Crystal & Symmetry & Case & Method & Remark & Result \\
\hline
orthorhombic FeRuSi8 & Cmmm & - & DFT-r2SCAN & without LO-TO splitting & highest phonon wavenumber at q = 0 (without LO–TO splitting) 467 cm⁻¹ \\
cubic MgCu4Sn & F-43m & +2% biaxial strain parallel to (001), zero out-of-plane strain & DFT-HSE06 & - & calculated electronic band gap 0.00 eV \\
rhombohedral PtF3 (platinum trifluoride) & R-3c & - & DFT-HSE06 & doubtful: it relaxed to a cell whose proportions differ from the given one's by over 8% & cell volume per atom 15.5 Å3/atom \\
orthorhombic ordered Ta0.75Nb0.25W & Pmm2 & - & PET-OMAD-S (machine-learned potential) & - & isotropic shear modulus μ (Hill approximation) 90.12 GPa; polycrystalline Young's modulus (Hill) 239.7 GPa; Poisson's ratio (Voigt–Reuss–Hill average) 0.330; longitudinal sound speed in the polycrystalline material 4.590 km s⁻¹; speed of sound (shear waves, polycrystal) 2.312 km s⁻¹; Debye temperature derived from elastic moduli 300.9 K \\
hexagonal ZrTe2 (zirconium ditelluride) & P6_3mc & - & DFT (LDA) & - & cell volume per atom 28.4 Å3/atom \\
orthorhombic CaPdZn & Imma & - & optPBE-vdW & doubtful: it includes the strain energy of another functional's geometry & formation energy -0.62 eV/atom \\
hexagonal NaTlSe2 & P-6m2 & - & WC & - & cell volume per atom 28.2 Å3/atom \\
trigonal SnGeSi & P-3m1 & shear strain of +1.8% between the [11-20] and [1-100] directions & DFT-HSE06 & without LO-TO splitting & highest phonon wavenumber at q = 0 (without LO–TO splitting) 433 cm⁻¹ \\